With LDA, we obtain for Hf4Ti2SiGe3 in Amm2 (+1.2% uniaxial strain along [100]) an electronic density of states near the Fermi level (within about 0.2 eV) of 0.917 states/eV per atom.
With r2SCAN, we obtain for Ni7Sb in Fm-3m an electronic density of states near the Fermi level (within about 0.2 eV) of 1.125 states/eV per atom, a spin polarization near the Fermi level of -64.67 % and a maximum spin magnetic moment on a single atom of 0.862 μ_B.
Calculations on MnPt7 in I4/mmm with mBEEF (remark: doubtful: it includes the strain energy of another functional's geometry) yield an E_f of -0.28 eV atom⁻¹.
Calculations on Hf2Zr2RuRh3 in Pm (Amm2 order with 40% unlike pairs) with PBEsol yield a calculated band gap of 0.00 eV.
With PBEsol, we obtain for Ba2Cu2PAs in P-6m2 an electronic density of states near the Fermi level (within about 0.2 eV) of 0.169 states/eV per atom.
Calculations on ZnIn4P4Se in R3m (+1.6% biaxial strain in the (0001) plane) with HSE06 (remark: doubtful: the k-mesh, or the interpolation on it, may be too coarse) yield a calculated direct gap Eg,dir of 1.289 eV.
With r2SCAN, we obtain for SnGe2SiO8 in Cmmm (+1.6% uniaxial strain along [010], other dimensions held) an average distance from each atom to its closest neighbor of 1.862 angstrom, a shortest Ge nearest-neighbour distance of 1.905 angstrom and a largest Ge–ligand distance in the first coordination shell of 1.920 angstrom.
With DD-r2SCANH, we obtain for Be2Zn3S3Te2 in R3m ([0001], [1-100] shear strain component = +5.4%) a calculated band gap of 1.92 eV.
With PBEsol, we obtain for La3YLu2O9 in P3m1 an E_f of -3.52 eV atom⁻¹.
With rev-vdW-DF2, we obtain for Hf4NbMoN6 in Amm2 (remark: doubtful: it includes the strain energy of another functional's geometry) an E_f of -1.67 eV atom⁻¹.
Calculations on Co3Ni7 in Amm2 (-1% strain applied along the [100] axis) with r2SCAN yield an electronic density of states near the Fermi level (within about 0.2 eV) of 0.934 states/eV per atom, a spin polarization near the Fermi level of -70.11 % and a maximum spin magnetic moment on a single atom of 1.938 μ_B.
With r2SCAN, we obtain for IrSe2 (iridium diselenide) in P42/mnm an E_f of -0.11 eV atom⁻¹.